## zero-bias MIM junction of FE Hf0.5Zr0.5O2(111) (Pca2_1) with Ru(0001) on both sides, 6 cation planes thick, ordered alloy, hcp Ru strained to fit the film, abrupt single-domain model, polarization counted from cubic fluorite, with Nb in place of the metal of the electrode's first plane at its top interface, polarized away from the top interface, planes counted from the interface that the polarization points away from
r²SCAN+rVV10 results
remark: not checked against measurements
average cation Bader charge in cation layer 1: 2.46 e
average cation Bader charge in cation layer 2: 2.67 e
average cation Bader charge in cation layer 3: 2.67 e
average cation Bader charge in cation layer 4: 2.67 e
average cation Bader charge in cation layer 5: 2.67 e
average cation Bader charge in cation layer 6: 2.50 e

## a shorted capacitor of polar (Pca21) ZrO2 (001) between Ti-ended TiN(111) electrodes, 8 cation planes thick, rock-salt TiN strained to fit the film, abrupt single-domain model, polarization counted from cubic fluorite, with 1/2 H added for each outermost cation at its top interface, polarized away from the top interface, planes counted from the interface that the polarization points away from
r²SCAN+rVV10 results
remark: not checked against measurements
average cation Bader charge in cation layer 1: 2.33 e
average cation Bader charge in cation layer 2: 2.67 e
average cation Bader charge in cation layer 3: 2.68 e
average cation Bader charge in cation layer 4: 2.68 e
average cation Bader charge in cation layer 5: 2.68 e
average cation Bader charge in cation layer 6: 2.67 e